Within r²SCAN+rVV10, an S atom (in a molecule with no bond to the surface; bonded to H and C; accepting 2 H bonds from O) of intact adsorbed BuSH on amorphous SiO2 with 4.1 OH groups/nm² (surface coverage 0.69 nm⁻²) (remark: one small patch, and a learned potential made the glass; the surface is metastable, as it has a lower form) is found to have a S–H bond length of 1.34 Å, a S–C bond length of 1.82 Å, a shortest H···acceptor distance among hydrogen bonds accepted from O of 2.18 Å and a Δz above the uppermost heavy atom of the adsorbate-free surface of 0.9 Å.
Within DD-PBE0 on HSE06 geometries, La at the Hf position in monoclinic HfO2 (P21/c) (charge +1, spin 1, about C1 symmetry, nucleus: La with 7 O at 2.31 to 2.42 Å, part of the defect, 2.34 Å from the atom with the most spin) (remark: a lower, rearranged state exists; the isotropic part lacks core polarization) is found to have an A_iso(¹³⁹La) of 92.8 MHz and a ¹³⁹La dipolar hyperfine term A_dip (A∥ = A_iso + 2A_dip) of -17.4 MHz.
Within RPBE//r²SCAN+rVV10, the reaction Ru(chd)(CO)3 → Ru(chd)(CO)2* + CO (neutral ligand's displacement; chd = 1,3-cyclohexadiene) on beta-Si3N4 (0001) surface, 6.0 NH2/nm² + 6.0 NH/nm² (1.50 nm² surface cell) (remark: not checked against measurements; a lower path may exist) is found to have an activation energy from the adsorbed state of 1.79 eV, a ΔETS with reactants at infinite separation as reference of 2.00 eV, a reverse activation barrier measured from the adsorbed final state of 0.18 eV and an overall energy barrier including desorption (largest rise from any state to a later one) of 2.00 eV.
Within B2GP-PLYP-D3(BJ)//ωB97X-D3(BJ), the gas-phase electron–GeHI3 collision process yielding the GeHI2⁺ fragment ion, a neutral I atom and 2 free electrons (remark: not checked against measurements) is found to have a thermodynamic threshold energy at 0 K of 10.08 eV.
An ordered monolayer of the carboxylic acid C9H18O2 (R-COOH → RCOO* + H*, R = octyl, H* on a surface anion) on bare α-Al2O3(0001) (2.56 molecules per nm², 1 per cell) was studied in BEEF-vdW on rev-vdW-DF2 geometries (remark: not checked against measurements), where its energy change per molecule on reaction of the gas with the uncoated surface (negative if energy is released) equals -2.62 eV.
gaseous Ti(OH) (name: hydroxotitanium) was studied in binary-encounter-Bethe (BEB) theory on Hartree-Fock orbitals with an ωB97M-V threshold (remark: not checked against measurements; Hartree-Fock's electronic state may differ from DFT's; a ground state's spin is unsure), where its total ionization cross section at an incident electron energy of 8 eV equals 0.571 Å², its total ionization cross section at an incident electron energy of 10 eV equals 1.20 Å², its total ionization cross section at an incident electron energy of 12 eV equals 1.79 Å², its total ionization cross section at an incident electron energy of 15 eV equals 2.70 Å², its total ionization cross section at an incident electron energy of 20 eV equals 3.92 Å² and its total ionization cross section at an incident electron energy of 30 eV equals 5.29 Å².
Within r²SCAN, an oxygen divacancy (V_O–V_O) in sinoite (Si2N2O) (charge state 0) (remark: such values missed their lab check) is found to have an initial-state contribution to the N 1s XPS binding-energy shift from the pristine crystal, averaged over 2 atoms 2.0 Å from the defect centre of 0.18 eV, an initial-state contribution to the N 1s XPS binding-energy shift from the pristine crystal, averaged over 2 atoms 2.6 Å from the defect centre of 0.11 eV, an initial-state N 1s core-level binding energy shift relative to the pristine crystal for an atom 3.1 Å from the defect center of 0.16 eV, an initial-state N 1s core-level binding energy shift relative to the pristine crystal for an atom 3.2 Å from the defect center of 0.16 eV, an initial-state contribution to the N 1s XPS binding-energy shift from the pristine crystal, averaged over 2 atoms 3.5 Å from the defect centre of 0.17 eV and an initial-state contribution to the N 1s XPS binding-energy shift from the pristine crystal, averaged over 2 atoms 3.7 Å from the defect centre of 0.10 eV.
the SiCl2 adsorption complex on clean Mo(110) (adsorbed without dissociation, 0.89/nm²) was studied in r²SCAN+rVV10 (remark: this method missed its lab check; at best metastable, as a reacted form is lower in r2SCAN+rVV10), where its binding energy to the surface (negative if bound) equals -3.47 eV.
one absorbed water molecule (undissociated or split into a hydroxyl pair) in an amorphous oxide with cation ratio In:Ga:Zn = 5:1:6 (at a site beside a void where it rests at charge 0 as two hydroxyls, with O bonded to Zn at 2.01 Å, Zn at 2.18 Å, In at 2.21 Å, and O bonded to Ga at 2.04 Å, In at 2.35 Å, Zn at 2.38 Å) was studied in HSE06 (remark: a learned potential made the glass; not checked against measurements, and a related check on crystals missed; one site in one model; includes a lasting rearrangement of the glass), where its E(2 OH) − E(intact molecule) equals -0.53 eV.
the gas-phase dissociative electron attachment e⁻ + AlH2(tBu) → AlH(tBu)⁻ + H was studied in PBE0-D3(BJ)//ωB97X-D3(BJ) (remark: not checked against measurements), where its thermodynamic threshold energy at 0 K equals 2.33 eV.
SiH2Cl2 adsorbed on fluorinated rutile SnO2(110), with 4.7 terminal F and 4.7 bridging F per nm² (coverage 0.78 per nm², intact) was studied in r²SCAN+rVV10 (remark: at best metastable, as a reacted form is lower in r2SCAN+rVV10), where its net Bader charge of the adsorbate equals 0.04 e and its VL shift upon adsorption equals 0.03 eV.
Ni4Sc3Ge4 (Immm) (structure optimized with r2SCAN, axes chosen so that c > b > a) was studied in HSE06, where its average Fermi velocity equals 4.72 ×10⁵ m/s.
Within r²SCAN-D4//ωB97X-D3(BJ), the gas-phase dissociative electron attachment e⁻ + AsF2 → AsF⁻ + F (remark: not checked against measurements) is found to have a thermodynamic threshold energy at 0 K of 3.63 eV.
Within RPBE//r²SCAN+rVV10, the reaction H2 → H* + H* (on the surface's metal atoms) on bare cubic TaN(100), distorted (1.54 nm² supercell) (remark: not checked against measurements; a structure isn't fully relaxed; its electronic state is in doubt; the ideal slab's distortion is peculiar to this cell) is found to have an energy of the adsorbed products relative to the separated reactants of -0.67 eV.
Within PBE0-D3(BJ)//ωB97X-D3(BJ), the gas-phase dissociative ionization e⁻ + SnH2(NMe3) → SnH(NMe3) + H⁺ + 2 e⁻ (remark: not checked against measurements) is found to have a thermodynamic threshold energy at 0 K of 16.29 eV.
The recoil ejection of Br from the surface of hydrogen-terminated silicon (111) surface (one H per topmost atom) after replacing 2.6 hydrogen atoms per square nanometer with bromine (topmost Br, bonded to 1 surface Si atom, initial velocity along the outward normal, 1.15 nm² supercell, T = 0 K) was studied in r²SCAN (remark: Bader's method divides the host's own bonds unreliably), where its mean partial charge from Bader analysis on the silicon attached to it before momentum transfer equals 0.45 e.
Within r²SCAN, interstitial N at the coincidence interface of tetragonal MoSi2(110) with β-Si3N4(0001) (0.53 nm² of interface per solute atom, surface cell ratio 3:1, relative rotation 29.9°, residual Si3N4 strain 3.1% / 2.8%) (remark: not checked against measurements; an idealized interface, with no sites tried inside the Si3N4; the fracture surfaces are metastable) is found to have a free-surface segregation energy from an interstitial site in bulk MoSi2 (negative if bound), solute on the MoSi2 fracture surface of -4.47 eV.
the aqueous cleavage of the Hf-O bond of Hf(OH)3-OHf(OH)3 (a cluster model of HfO2) by acid hydrolysis with H3O⁺ (1 further explicit water, etchant at 1 mol/L, hydrolysis) was studied in ωB97M-V/SMD//B3LYP-D4 (remark: this method missed its lab check; the metal has fewer neighbors than in many solids, so may react far more easily than its film; the metal may hold too few waters; with so few waters the separated reactants lie too high, so the etchant seems too reactive; ωB97M-V's barriers on metals are below measured ones; forms with a further bridge, which can be much lower, were left out), where its largest free energy barrier at 25 °C measured from the reactants or any preceding minimum equals 60.8 kJ mol⁻¹ and its log10 of the pseudo-first-order Eyring rate constant per bond in s⁻¹ at 25 °C and 1 mol/L etchant equals 2.1.
Within LAK on r²SCAN geometries, a metal with a share of the trapped electrons at interstitial H (charge -1; with two electrons trapped on metals) in amorphous Ga-Zn mixed oxide with a molar Ga-to-Zn ratio of 1:5 (remark: such values missed their lab check; a learned potential made the glass; some sites may ionize in a larger cell; most sites include a lasting rearrangement of the glass; most sites are probably less stable than at charge +1) is found to have an arithmetic mean of the unsigned ⁶⁷Zn quadrupole couplings C_Q (eQV_zz/h) at 12 such zinc sites of 27.5 MHz, a ⁶⁷Zn NMR quadrupolar coupling magnitude abs(C_Q), lowest of 12 Zn sites of 16.2 MHz, a 12-site maximum of the magnitude of C_Q = eQV_zz/h for Zn-67 where the atom in question is Zn of 40.2 MHz, a SD (1σ) of abs(C_Q) for ⁶⁷Zn over 12 Zn sites of 9.4 MHz, a size of the quadrupole coupling C_Q of ⁶⁷Zn (mean over the 3 sites where it's bonded to 2 O) of 39.8 MHz and a size of the quadrupole coupling C_Q of ⁶⁷Zn (mean over the 9 sites where it's bonded to 3 O) of 23.3 MHz.
Within ωB97M-V//ωB97X-D3(BJ), the vapor-phase elimination of atomic Cl from NiCl(OH) to give Ni(OH) (remark: not checked against measurements) is found to have a BDE at 0 K of 4.19 eV.
Within rev-vdW-DF2, the splitting of surface-bound PH into adsorbed hydrogen and phosphorus atoms on Al/Co-terminated CoAl(110) (remark: not checked against measurements) is found to have a surface reaction energy ΔE, each adsorbate in its own cell of -0.71 eV.
Within scalar-relativistic PBE0, an isolated pair of neutral Be and K atoms (lowest electronic state found, relative to the separate atoms) (remark: not checked against measurements) is found to have a two-body interaction energy at 0.7 Å separation of 102.4 eV, a two-body interaction energy at 0.8 Å separation of 68.77 eV, a two-body interaction energy at 0.9 Å separation of 45.70 eV, a two-body interaction energy at 1 Å separation of 30.48 eV, a two-body interaction energy at 1.1 Å separation of 20.70 eV and a two-body interaction energy at 1.2 Å separation of 14.49 eV.
Within PBE0-D3(BJ)//ωB97X-D3(BJ), gas-phase dissociative attachment (e + GeH3(NH2) → NH2⁻ + GeH3) (remark: not checked against measurements) is found to have a thermodynamic threshold energy at 0 K of 2.89 eV.
Within binary-encounter-Bethe (BEB) theory on Hartree-Fock orbitals with an ωB97M-V threshold, gaseous GaMe2(Me-amd) (name: (N,N'-dimethylacetamidinato)dimethylgallium) (remark: not checked against measurements) is found to have a total electron ionization (EI) cross-section maximum of 22.9 Å² and a peak position of the electron-impact ionization cross section of 76 eV.
a (11-20) slab in vacuum with 10 cation layers cleaved from bulk wurtzite AlN (space group P6_3mc) (each surface carrying 1 added HF per 27 Å²) was studied in r²SCAN+rVV10 (remark: not checked against measurements), where its mean metal–ligand bond distance ⟨d⟩ in metal layer 1 numbered from the surface and averaged over the two faces equals 1.806 Å, its mean metal–ligand bond distance ⟨d⟩ in metal layer 2 numbered from the surface and averaged over the two faces equals 1.880 Å, its mean metal–ligand bond distance ⟨d⟩ in metal layer 3 numbered from the surface and averaged over the two faces equals 1.891 Å, its mean metal–ligand bond distance ⟨d⟩ in metal layer 4 numbered from the surface and averaged over the two faces equals 1.887 Å and its mean metal–ligand bond distance ⟨d⟩ in metal layer 5 numbered from the surface and averaged over the two faces equals 1.888 Å.
the gas-phase dissociative ionization e⁻ + RhCp(CO)(NMe3) → RhCp(NMe3)⁺ + CO + 2 e⁻ was studied in ωB97M-V//ωB97X-D3(BJ) (remark: not checked against measurements), where its thermodynamic threshold energy at 0 K equals 7.51 eV.
Within r²SCAN + SOC, Lu3Ru (Pnma) (r2SCAN structure, axes c < a < b) is found to have a Sharvin conductance per unit area through the (111) plane of 0.174 ×10¹⁵ S/m².
H_i near the a-Al2O3/a-InGaZnO4 interface (5.2 Å from interface 2 in a-Al2O3, bonded to 1 O for q = +1 and to 3 Al for q = -1) was studied in HSE06 (remark: one site in one model; one charge is only metastable; this method missed its lab check), where its (+1/0) charge transition level above the VBM of amorphous InGaZnO4 equals 5.61 eV, its E_CBM(a-InGaZnO4) − ε(+1/0) equals -2.99 eV, its (+1/0) charge transition level above the VBM of amorphous Al2O3 equals 5.30 eV and its E_CBM(a-Al2O3) − ε(+1/0) equals 0.14 eV.
Within PBEsol, calcium- and silicon-codoped wurtzite Al0.75Sc0.25N, with 2.08% and 2.08% of cation sites occupied, respectively (zero stress, single Al34Sc12SiCaN48 SQS, monodomain state) (remark: not checked against measurements) is found to have an elastic stiffness C11 of 303 GPa, an elastic stiffness C12 of 142 GPa, an elastic stiffness C13 of 126 GPa, an elastic stiffness C33 of 228 GPa and an elastic stiffness C44 of 94 GPa.
Within transition-state theory on r²SCAN+rVV10, butyl(dimethylamino)dimethylsilane adsorbed on bare W(110) surface (at a gas pressure of 10 Pa, in a 1.13 nm² simulation cell) (remark: crowded by its periodic images) is found to have a log10 of the equilibrium fractional coverage by the intact molecule at 250 °C, ignoring reactions of -0.1.
The perfect screw dislocation in ZnTe (F-43m) (Burgers vector 1/2⟨110⟩, line along ⟨110⟩, lowest core structure found, dipole array with cores 21 Å apart) was studied in r²SCAN (remark: not checked against measurements), where its most acute bond angle at the dislocation core equals 86 degrees, its θ_max at the core equals 134 degrees, its minimum Voronoi atomic volume deviation from the bulk value in the core region equals -2.1 % and its most positive relative deviation of a core atom's Voronoi cell volume from its bulk value equals 12.8 %.
the Sb_Ni substitutional defect in the first atomic layer of the Ni-terminated δ-Ni2Si(100) surface (axes chosen so that b < a < c) was studied in rev-vdW-DF2, where its height of the antimony atom over the uppermost atoms of the pristine surface equals 0.63 Å, its off-site relaxation distance of antimony equals 0.64 Å, its shortest d(Sb–Ni) equals 2.74 Å, its shortest d(Sb–Si) equals 2.75 Å, its Bader charge of the antimony atom equals 0.25 e and its maximal displacement magnitude among host atoms equals 0.41 Å.